Calculated properties

Calculations on interstitial H near the interface of monoclinic HfO2(001) on amorphous SiO2 (3.2 Å into the amorphous SiO2 from interface 2, bonded to 1 O at charge +1, bonded to 1 Si at charge -1) with TASK (remark: one site in one model; its depth differs with its charge; the same calculation in HSE06 missed its lab check) yield an ε(+1/-1) − E_VBM (monoclinic HfO2) of 4.08 eV.